1. HgCaOCl₂ in C2/m: r2SCAN+rVV10 energy above the convex hull of competing phases 35 meV atom⁻¹